DFT results

Formula  Symmetry  Case  Method  Remark  Result
In3 Pt1 Sn2 Y3  P-62m, no. 189  (10-10) surface, 13.0 Å film  r²SCAN+D3(BJ)-ATM  -  density of states within about 0.2 eV of the Fermi level 0.323 states/eV per atom
Ag1 Cu1 La1 Y1  -  (110) slab, about 8 Å thick, with Cd for the outermost Ag  r²SCAN  doubtful  density of states within about 0.2 eV of the Fermi level 0.907 states/eV per atom
Mo1 Nb4  I4/m, no. 87  (110) surface, 10.3 Å film  LDA  -  density of states within about 0.2 eV of the Fermi level 1.078 states/eV per atom
Ag2 Ga1 Y8  -  (100) slab, about 8 Å thick (on the ordered crystal's own axes), with Li for the outermost Ag  r²SCAN  -  density of states within about 0.2 eV of the Fermi level 1.226 states/eV per atom
L12 Ni3Ge  -  (311) surface, 6.4 Å film  WC  -  density of states within about 0.2 eV of the Fermi level 1.118 states/eV per atom
La2Pt3PdSn2  P3m1  -  GGA-PBEsol  -  density of states within about 0.2 eV of the Fermi level 0.551 states/eV per atom
C2 F1 Sc4  R-3m, no. 166  -  BEEF-vdW  -  density of states within about 0.2 eV of the Fermi level 0.641 states/eV per atom
B2 Ti1 W1  Pmc2_1, no. 26  (010) surface, 9.0 Å film  GGA-PBEsol  -  density of states within about 0.2 eV of the Fermi level 0.501 states/eV per atom
HfPdCu  I4mm  -  r²SCAN  -  density of states within about 0.2 eV of the Fermi level 0.358 states/eV per atom; mean Fermi velocity 5.356 10⁵ m/s
Co1 Ni1 Te4  C2/m, no. 12  -  AM05  -  density of states within about 0.2 eV of the Fermi level 0.483 states/eV per atom
As1 Hf1 Os1  P-62m, no. 189  (10-10) surface, 22.5 Å film  optB88-vdW  -  density of states within about 0.2 eV of the Fermi level 0.540 states/eV per atom
Bi2 Pt1 Sr6  P-62m, no. 189  -  r²SCAN  -  density of states within about 0.2 eV of the Fermi level 0.655 states/eV per atom
BaZn2InSn  P4/nmm  (100) surface, 9.3 Å film  r²SCAN  doubtful  density of states within about 0.2 eV of the Fermi level 0.365 states/eV per atom
V2Au3  P4/nmm  (110) surface, 9.3 Å film  GGA-PBEsol  not the ground state; doubtful: the cells may be in different spin or electronic states, so their differences needn't come from the stated change  density of states within about 0.2 eV of the Fermi level 1.065 states/eV per atom; spin polarisation near the Fermi level 18.45 %
Ta7 V6  R-3m, no. 166  (10-11) surface, 4.3 Å film  GGA-PBEsol  -  density of states within about 0.2 eV of the Fermi level 1.572 states/eV per atom
SrAu6Ge  R-3m  (11-20) surface, 13.7 Å film  GGA-PBEsol  -  density of states within about 0.2 eV of the Fermi level 0.291 states/eV per atom
Al2 Pd5  C2/c, no. 15  (001) surface, 10.7 Å film  GGA-PBEsol  -  density of states within about 0.2 eV of the Fermi level 0.432 states/eV per atom
Zr5RuFe4  P4/mmm  -  r²SCAN  -  density of states within about 0.2 eV of the Fermi level 0.802 states/eV per atom; spin polarisation near the Fermi level -31.23 %; largest spin moment on one atom 2.057 μB
Ba1 Pt1 Zn1  P-6m2, no. 187  (11-20) surface, 4.4 Å film  r²SCAN+SOC  doubtful  density of states within about 0.2 eV of the Fermi level 0.377 states/eV per atom
Sc3Ir2In3  P-62m  (10-10) surface, 12.8 Å film  r²SCAN+D3(BJ)-ATM+SOC  doubtful  density of states within about 0.2 eV of the Fermi level 0.600 states/eV per atom
Ga2 Hf1 Zr2  P4/mbm, no. 127  (100) surface, 7.2 Å film  v2-sregTM  -  density of states within about 0.2 eV of the Fermi level 1.400 states/eV per atom
Ba1 Ge3 Pd1  I4mm, no. 107  (100) surface, 6.8 Å film  r²SCAN+SOC  -  density of states within about 0.2 eV of the Fermi level 0.455 states/eV per atom
Fe2 Ni1 Pd1 Pt2  Cm, no. 8  (010) surface, 7.6 Å film  HSE12  -  density of states within about 0.2 eV of the Fermi level 0.204 states/eV per atom; spin polarisation near the Fermi level -15.16 %; largest spin moment on one atom 3.598 μB
Nb1 Ta3 V1  C2/m, no. 12  (100) surface, 6.6 Å film  HSE12s  -  density of states within about 0.2 eV of the Fermi level 1.155 states/eV per atom
Ag1 Cu7  P4/mmm, no. 123  -  BEEF-vdW  -  density of states within about 0.2 eV of the Fermi level 0.285 states/eV per atom
Co2Pt3Ni4  C2/m  (100) surface, 10.4 Å film  r²SCAN  -  density of states within about 0.2 eV of the Fermi level 0.827 states/eV per atom; spin polarisation near the Fermi level -67.14 %; largest spin moment on one atom 2.227 μB
LiSrZnF6  P312  (11-20) surface, 10.3 Å film  HSE12s  -  density of states within about 0.2 eV of the Fermi level 0.664 states/eV per atom
Zr3Sn  -  (001) film, about 10 Å thick, with Pb for the outermost Sn  LDA (VWN)  -  density of states within about 0.2 eV of the Fermi level 1.248 states/eV per atom
Co2 Fe2 Ni1 Pt1  P-3m1, no. 164  (10-10) surface, 14.0 Å film  HSEsol  -  density of states within about 0.2 eV of the Fermi level 0.215 states/eV per atom; spin polarisation near the Fermi level 8.79 %; largest spin moment on one atom 3.442 μB
Co2 Si1 Zn1  P4/mmm, no. 123  (110) surface, 15.2 Å film  GGA-PBEsol  -  density of states within about 0.2 eV of the Fermi level 0.682 states/eV per atom
Cu4 Pd1 Zn5  -  (110) slab, about 8 Å thick, with Cd for the outermost Zn  HSE06  doubtful  density of states within about 0.2 eV of the Fermi level 0.305 states/eV per atom
Au2 Ga4 Sc3  C2/m, no. 12  (001) surface, 21.9 Å film  rev-vdW-DF2  -  density of states within about 0.2 eV of the Fermi level 0.497 states/eV per atom